r2SCAN+D4 gives MoSeS [P-3m1] a step in the vacuum level across a free layer of 0.75 eV.
vdW-DF3-opt2 gives Ga2SeS [P-3m1] a step in the vacuum level across a free layer of 0.24 eV.
rev-vdW-DF2 gives InSiTe$_3$ [P$\bar{3}$1m, #162] a step in the vacuum level across a free layer of 0.00 eV.
optB86b-vdW gives tetradymite-type Bi2Te2Se [R-3m] a step in the vacuum level across a free layer of 0.00 eV.
r2SCAN+rVV10 predicts that InAsSe [Pnma, #62] has a step in the vacuum level across a free layer of 0.00 eV.
r2SCAN+rVV10 predicts that Ge2Te3 [C2/m] has a step in the vacuum level across a free layer of 0.00 eV.
r2SCAN+rVV10 gives As$_2$Te$_2$S [R$\bar{3}$m, #166] a step in the vacuum level across a free layer of 0.00 eV.
r2SCAN+D4 predicts that 2H-WSe2 [P63/mmc] has a step in the vacuum level across a free layer of 0.00 eV.